DFT results

6H-perovskite Ba3NdRu2O9 (P63/mmc, No. 194) was studied in r2SCAN, where its electron mass (in the ab plane) equals 2.1 m_e and its electron mass (along c) equals 1.4 m_e.

Bi1 Ga1 O6 W1 (P-31c, No. 163) was studied in r2SCAN, where its electron mass (in the ab plane) equals 0.68 m_e and its electron mass (along c) equals 0.70 m_e.

Within r²SCAN+rVV10, Br8 Cs1 In2 Li1 (R32, No. 155) is found to have an electron mass (in the ab plane) of 0.45 m_e and an electron mass (along c) of 0.67 m_e.

Cl2 F2 Fe1 Rb2 (C2/m, No. 12) was studied in r²SCAN+U, where its electron mass (along b) equals 0.62 m_e, its electron mass (at 4° from c) equals 0.90 m_e and its electron mass (at 4° from the normal to the bc plane) equals 2.2 m_e.

Within r2SCAN, As2 Be1 K2 Mg1 (Ibam, No. 72) is found to have an electron mass (along a) of 0.20 m_e, an electron mass (along c) of 0.21 m_e and an electron mass (along b) of 0.24 m_e.

Within r2SCAN, O6 Sc1 Y3 (R-3, No. 148) is found to have an electron mass (in the ab plane) of 0.70 m_e and an electron mass (along c) of 0.58 m_e.

Cl7 Pu3 Te1 (P3m1, No. 156) was studied in r²SCAN+rVV10, where its electron mass (in the ab plane) equals 26 m_e and its electron mass (along c) equals 41 m_e.

BaLaInO4 (Pca21) was studied in r2SCAN, where its electron mass (along b) equals 0.41 m_e, its electron mass (along c) equals 0.45 m_e and its electron mass (along a) equals 0.73 m_e.

Within r²SCAN+rVV10, Ag(HF2)F3 (P-1) is found to have an electron mass (along a) of 0.14 m_e and an electron mass (at 18° from the normal to the ab plane) of 25 m_e.

Within r2SCAN, Ac2AuIrO8 (P-1) is found to have an electron mass (at 3° from [1−10]) of 1.3 m_e, an electron mass (at 8° from [110]) of 1.6 m_e and an electron mass (normal to the ab plane) of 25 m_e.

Within r²SCAN+rVV10, (UO2)2(C2O4)(OH)2·2H2O (P-1, No. 2) is found to have an electron mass (along [10−1]) of 15 m_e.

Within r²SCAN+rVV10, Sn2OF2 (P21/m) is found to have an electron mass (along b) of 0.52 m_e, an electron mass (normal to the bc plane) of 0.62 m_e and an electron mass (along c) of 1.4 m_e.

Within r2SCAN, Ba3 In2 O9 Te1 (Immm, No. 71) is found to have an electron mass (along a) of 0.24 m_e, an electron mass (along b) of 0.25 m_e and an electron mass (along c) of 0.25 m_e.

Ba2MgRe2N6 (R-3m) was studied in r2SCAN, where its electron mass (in the ab plane) equals 1.2 m_e and its electron mass (along c) equals 0.73 m_e.

Within r²SCAN+U, C4 Mn3 O12 Pb1 (R32, No. 155) is found to have an electron mass (in the ab plane) of 2.9 m_e and an electron mass (along c) of 5.4 m_e.

Cl5 K2 Mn1 (I4mm, No. 107) was studied in r²SCAN+U+rVV10, where its electron mass (in the ab plane) equals 2.6 m_e.